Simulation summary

We ran r²SCAN+rVV10 on CsI6KTc [P312] and found that its mean electron mass is 14.00 m_e. We ran hybrid DFT (HSE06) on AgF8Li2Sn [Cmmm] and found that its sizes of the largest moments within atomic spheres (Ag) is 0.59 μB and its sizes of the largest moments within atomic spheres (F) is 0.12 μB. When AgPd3Pt2 [P4/mmm] is calculated with DFT (r2SCAN), the reflectance (450 nm) is 64 %, the reflectance (550 nm) is 69 %, the reflectance (633 nm) is 72 % and the reflectance (650 nm) is 73 %. We ran r²SCAN+U on Fe3(PO4)2·4H2O [P2_1/c] and found that its theoretical least direct gap slope with log volume is -1.37 eV, its log moment slope with log volume is 0.02 and its hydrostatic bulk modulus is 67.9 GPa. We ran r²SCAN + SOC on SrLa2GeN4 [Cmcm] and found that its valence spin splitting is 0.00 meV, its valence spin splitting coefficient α is 0.00 eV Å, its conduction spin splitting is 0.00 meV and its conduction spin splitting coefficient α is 0.00 eV Å. We ran r²SCAN+rVV10 on As2Ca2Te [I4/mmm] and found that its electrons per atom (filled shells, Te 5p) is 5.3 and its band centre from the Fermi level (filled shells, Te 5p) is -2.63 eV. When OsPtSc2 [Fm-3m] is calculated with DFT (r2SCAN), the states at the Fermi level per eV per atom of its element (Sc 3d) is 0.11, the states at the Fermi level per eV per atom of its element (Os 5d) is 0.23 and the states at the Fermi level per eV per atom of its element (Pt 5d) is 0.20. When CaLa2InO [P4/mmm] is calculated with r²SCAN+rVV10, the unscreened plasma energy of free electrons is 2.99 eV, the least unscreened plasma energy over polarisations is 2.43 eV, the lowest plasmon is 3.98 eV, the width of clear window above plasmon is 0.00 eV, the plasmonic quality −ε1/ε2 at 633 nm is 0.08 and the sunlight absorbed by an opaque piece is 47 %. When Ge5SSe4 [C2/m] is calculated with DFT (r2SCAN), the sunlight absorbed by an opaque piece is 34 %, the daylight through a 10 nm film is 5 %, the width of hyperbolic range is 0.00 eV and the mean interband ε2 from 800 to 2500 nm is 28. When Br5Rb3Tl2 [C2/m] is calculated with r²SCAN + SOC, the valence spin splitting is 0.00 meV, the valence spin splitting coefficient α is 0.00 eV Å, the conduction spin splitting is 0.00 meV and the conduction spin splitting coefficient α is 0.00 eV Å. When Pr6N3S4Cl [Pnma] is calculated with hybrid DFT (HSE06) (remark: 4f levels left out), the theoretical band gap is 1.93 eV. When BiIn4NaS8 [R3m] is calculated with r²SCAN+rVV10, the mean electron mass is 0.18 m_e. When Mo3Ti [P2_1/m] is calculated with DFT (r2SCAN), the resistivity times mean free path along worst axis is 12.7 ×10⁻¹⁶ Ω m². We ran r²SCAN+rVV10 on CsLiCd2Cl6 [C2/c] and found that its energy above hull is 116 meV/atom, its cohesive energy is 2.96 eV/atom and its density is 2.95 g/cm³. We ran DFT (r2SCAN) on Ag3NiTi8 [P4/mmm] (remark: metallic, and in good metals electrons carry most of the heat) and found that its bulk over shear modulus is 2.35, its longitudinal sound speed is 5.56 km/s, its transverse sound speed is 2.89 km/s, its mean sound speed is 3.24 km/s, its Debye temperature is 379 K and its minimum lattice thermal conductivity is 0.98 W/(m K). When AgNa4O6Te [C2/c] is calculated with r²SCAN shifted to the HSE06 gap, the theoretical onset above band gap is 0.84 eV, the onset of direct absorption at 10 per μm is 3.18 eV, the direct absorption at 589 nm is 0.00 per μm and the efficiency of an ideal solar cell 0.5 μm thick by direct absorption is 4.4 %.